Formula; Space group; System; lab value; Functional; Remark; Result
triclinic KCrO3F (potassium fluorotrioxochromate(VI)); P1, #1; -; -; DD-r2SCANH; -; DD-r2SCANH minimum direct gap minus fundamental gap 0.00 eV
NaCl-type lithium iodide; -; -; formation enthalpy -271.1 kJ/mol, or -1.405 eV/atom (NaCl type, 298 K); r2SCAN+rVV10; -; formation enthalpy -1.37 eV atom⁻¹
orthorhombic CsCuThSe3; Cmcm, #63; elements: metals; -; r²SCAN; another defect is cheaper; formation energy of the most stable exchange antisite pair 4.41 eV
hexagonal Pt3SnBi2; P6_3/mmc, #194; compare: mixture; -; DFT-LDA; -; "LDA equilibrium volume 21.30 Å³/atom; LDA-calculated formation enthalpy ΔH_f at 0 K -0.352 eV atom⁻¹"
BaSr2Mg6N6; P-31m; -; -; r2SCAN+rVV10; -; net magnetic moment μ 0.00 μB per atom
hexagonal Ga5O6N; P6_3mc, #186; -; -; r2SCAN+rVV10; -; "crystallographic density D_x 5.11 g/cm^3; decomposition energy ΔE_d (compound minus competing phases) 116 meV atom⁻¹; cohesive energy 4.88 eV atom⁻¹"
LiVO3; P21/c; -; -; r2SCAN+U; -; formation enthalpy -2.42 eV atom⁻¹
triclinic Bi2Sc3SbO12; P-1, #2; -; -; HSE; -; "computed smallest direct gap 2.57 eV; computed band gap with SOC 2.59 eV"
Sn2SeS3; R-3m; -; -; r2SCAN+rVV10; -; "shear modulus μ 29 GPa; modulus of elasticity 73 GPa"
tetragonal LiSmSi; P4/nmm, #129; -; -; vdW-DF-cx; 4f moments left out; net magnetic moment μ 0.00 μB per atom
tetragonal Hf2MoSi2; P4/mbm, #127; -; -; r²SCAN; -; V/N 16.6 Å³/atom
trigonal Dy3CdO2(BH4)2Br4F; P3, #143; -; -; HSE; 4f levels left out; computed smallest direct gap 4.68 eV
tetragonal CsBaBiTeO6; P4/nmm, #129; -; -; r²SCAN; -; decomposition energy ΔE_d (compound minus competing phases) 3 meV atom⁻¹
monoclinic Mg3Se2S; C2, #5; -; -; DD-r2SCANH with spin-orbit coupling; -; DD-r2SCANH minimum direct gap minus fundamental gap 0.00 eV
tetragonal Sm3Ru4Ge13; P-4m2, #115; -; -; r²SCAN; 4f moments left out; net magnetic moment μ 0.00 μB per atom
TlAgZnGeS4; I-4; -; -; HSE; -; computed smallest direct gap 3.00 eV